- intermetallic Mg6Pd2Cu (space group P-3m1): PET-MAD-S 1.6 (machine-learned potential) shear modulus (VRH average) 23.83 GPa, E_VRH 63.34 GPa, elastic stiffness coefficient c11 116.3 GPa, elastic stiffness coefficient c12 50.92 GPa, elastic stiffness coefficient c13 24.98 GPa, elastic stiffness coefficient c33 122.9 GPa
- intermetallic Nb2V4MoMn (space group Cmmm): SevenNet-0 (machine-learned potential) shear modulus (VRH average) 26.07 GPa, E_VRH 74.93 GPa, maximum zone-centre phonon frequency ω_max of the modelled cell 242.3 cm^-1, ΔH_mix relative to Nb6MoMn (Cmmm) and V6MoMn (Cmmm) 4.294 meV/atom, ν (Hill average) 0.437, longitudinal sound speed in the polycrystalline material 5.485 km s⁻¹
- ordered W0.2Mo0.8Se2 (space group Cm): PET-OMat-S+D3(BJ) (machine-learned potential) shear modulus (VRH average) 34.84 GPa, E_VRH 86.26 GPa, ν (Hill average) 0.238
- ZnHg4Se2Te3 (space group R3m): PET-MAD-S 1.6 (machine-learned potential) shear modulus (VRH average) 13.84 GPa, E_VRH 37.47 GPa, elastic stiffness coefficient c11 61.97 GPa, elastic stiffness coefficient c12 31.97 GPa, elastic stiffness coefficient c13 30.01 GPa, elastic stiffness coefficient c33 77.61 GPa
- Zr4SO3H4Br4 (space group R3m): SevenNet-l3i5+D3(BJ) (machine-learned potential) shear modulus (VRH average) 18.05 GPa, E_VRH 46.33 GPa, elastic stiffness coefficient c11 175.5 GPa, elastic stiffness coefficient c12 91.11 GPa, elastic stiffness coefficient c13 1.23 GPa, elastic stiffness coefficient c33 11.01 GPa
- sodium barium phosphide (NaBa3P) (space group P63/mmc): PET-OMat-S (machine-learned potential) shear modulus (VRH average) 3.82 GPa, E_VRH 10.18 GPa, elastic stiffness coefficient c11 17.80 GPa, elastic stiffness coefficient c12 7.12 GPa, elastic stiffness coefficient c13 3.16 GPa, elastic stiffness coefficient c33 29.51 GPa
- Hg6Cd4Se4Te5S (space group Pm): PET-OMat-S (machine-learned potential) shear modulus (VRH average) 13.83 GPa, E_VRH 36.93 GPa, maximum zone-centre phonon frequency ω_max of the modelled cell 234.7 cm^-1, ΔH_mix relative to Cd2Hg3Se2Te3 (R3m) and Cd2Hg3Se2S3 (R3m) -5.832 meV/atom, ν (Hill average) 0.335, longitudinal sound speed in the polycrystalline material 2.900 km s⁻¹
- zinc bismuth iodide (Zn3BiI3) (space group Pm): SevenNet-0 (machine-learned potential) shear modulus (VRH average) 6.36 GPa, E_VRH 16.78 GPa, maximum zone-centre phonon frequency ω_max of the modelled cell 179.8 cm^-1, ν (Hill average) 0.320, longitudinal sound speed in the polycrystalline material 2.187 km s⁻¹, isotropic aggregate VS 1.126 km s⁻¹
- Ba6ZrO8 (space group Fm-3m): DFT (r2SCAN) shear modulus (VRH average) 41.62 GPa, E_VRH 106.5 GPa, elastic stiffness coefficient c11 138.4 GPa, elastic stiffness coefficient c12 51.18 GPa, elastic stiffness coefficient c44 40.36 GPa, ν (Hill average) 0.279
- Cd3MgNa2Cs2Sb4 (space group Cm): SevenNet-0 (machine-learned potential) shear modulus (VRH average) 8.12 GPa, E_VRH 20.94 GPa, maximum zone-centre phonon frequency ω_max of the modelled cell 216.6 cm^-1, ΔH_mix relative to CsNaCd2Sb2 (P-3m1) and CsNaMg2Sb2 (P-3m1) -6.461 meV/atom, ν (Hill average) 0.290, longitudinal sound speed in the polycrystalline material 2.448 km s⁻¹
- Ti4Ta3CrN6 (space group C2/m): PET-OMat-S (machine-learned potential) shear modulus (VRH average) 144.7 GPa, E_VRH 360.3 GPa, maximum zone-centre phonon frequency ω_max of the modelled cell 687.3 cm^-1, ΔH_mix relative to Ti2Cr2N3 (I4/mmm) and Ti2Ta2N3 (I4/mmm) 10.18 meV/atom, ν (Hill average) 0.245, longitudinal sound speed in the polycrystalline material 6.769 km s⁻¹
- Pb4Sr4Si3Ge (space group Pm): MACE-MPA-0 (machine-learned potential) shear modulus (VRH average) 11.52 GPa, E_VRH 31.47 GPa, maximum zone-centre phonon frequency ω_max of the modelled cell 186.9 cm^-1, ΔH_mix relative to SrPbSi (Pnma) and SrPbGe (Pnma) -0.727 meV/atom, ν (Hill average) 0.366, longitudinal sound speed in the polycrystalline material 2.923 km s⁻¹
- SnGe3Si3 (space group R3m): DFT-PBEsol shear modulus (VRH average) 43.53 GPa, E_VRH 108.2 GPa, elastic stiffness coefficient c11 129.9 GPa, elastic stiffness coefficient c12 40.53 GPa, elastic stiffness coefficient c13 35.33 GPa
- sodium cadmium chloride (Na2CdCl4) (space group Cmmm): DFT-PBEsol shear modulus (VRH average) 10.76 GPa, E_VRH 26.98 GPa, ν (Hill average) 0.254, longitudinal sound speed in the polycrystalline material 3.370 km s⁻¹, isotropic aggregate VS 1.936 km s⁻¹, elastic Debye temperature θD 219.5 K
- MgZr3Co2 (space group P4/mmm): EAM (force field) shear modulus (VRH average) 39.67 GPa, E_VRH 106.6 GPa, elastic stiffness coefficient c11 156.5 GPa, elastic stiffness coefficient c12 83.95 GPa, elastic stiffness coefficient c13 101.7 GPa, elastic stiffness coefficient c33 131.6 GPa
- YTeO (space group Cmce): SevenNet-0 (machine-learned potential) shear modulus (VRH average) 25.75 GPa, E_VRH 70.27 GPa, maximum zone-centre phonon frequency ω_max of the modelled cell 454.8 cm^-1, ν (Hill average) 0.364, longitudinal sound speed in the polycrystalline material 4.456 km s⁻¹, isotropic aggregate VS 2.057 km s⁻¹
- hafnium nickel gallium antimonide (Hf2Ni2GaSb) (space group I-42d): SevenNet-l3i5 (machine-learned potential) shear modulus (VRH average) 39.06 GPa, E_VRH 107.0 GPa, elastic stiffness coefficient c11 207.9 GPa, elastic stiffness coefficient c12 99.72 GPa, elastic stiffness coefficient c13 102.4 GPa, elastic stiffness coefficient c33 211.6 GPa
- calcium carbide (Ca2C3) (space group Pnnm): hybrid DFT (HSE06) shear modulus (VRH average) 14.29 GPa, E_VRH 39.93 GPa, ν (Hill average) 0.397, longitudinal sound speed in the polycrystalline material 6.100 km s⁻¹, isotropic aggregate VS 2.521 km s⁻¹, elastic Debye temperature θD 329.2 K
- hafnium selenide (Hf3Se4) (space group C2/m): PET-OMat-S (machine-learned potential) shear modulus (VRH average) 29.92 GPa, E_VRH 78.98 GPa, ν (Hill average) 0.320, longitudinal sound speed in the polycrystalline material 3.521 km s⁻¹, isotropic aggregate VS 1.812 km s⁻¹, elastic Debye temperature θD 215.1 K
- PbSnBeMgP4 (space group I-4): hybrid DFT (HSE06) shear modulus (VRH average) 37.57 GPa, E_VRH 95.13 GPa, elastic stiffness coefficient c11 97.10 GPa, elastic stiffness coefficient c12 51.84 GPa, elastic stiffness coefficient c13 50.14 GPa, elastic stiffness coefficient c33 112.1 GPa
- HfCuGeSi (space group P4/nmm): SevenNet-0 (machine-learned potential) shear modulus (VRH average) 43.09 GPa, E_VRH 115.3 GPa, elastic stiffness coefficient c11 158.9 GPa, elastic stiffness coefficient c12 108.5 GPa, elastic stiffness coefficient c13 93.74 GPa, elastic stiffness coefficient c33 161.2 GPa
- intermetallic Nb2Mo2Co3 (space group P3m1): DFT (r2SCAN) shear modulus (VRH average) 139.4 GPa, E_VRH 352.2 GPa, ν (Hill average) 0.264, longitudinal sound speed in the polycrystalline material 6.734 km s⁻¹, isotropic aggregate VS 3.816 km s⁻¹, elastic Debye temperature θD 527.4 K
- Ga2AlAsTe3 (space group Cm): DFT-PBEsol shear modulus (VRH average) 24.40 GPa, E_VRH 61.06 GPa, ν (Hill average) 0.252, longitudinal sound speed in the polycrystalline material 3.734 km s⁻¹, isotropic aggregate VS 2.152 km s⁻¹
- LiLaRhSi2 (space group F222): MACE-MPA-0 (machine-learned potential) shear modulus (VRH average) 45.02 GPa, E_VRH 116.3 GPa, elastic stiffness coefficient c11 139.1 GPa, elastic stiffness coefficient c12 50.46 GPa, elastic stiffness coefficient c13 79.65 GPa, elastic stiffness coefficient c33 151.4 GPa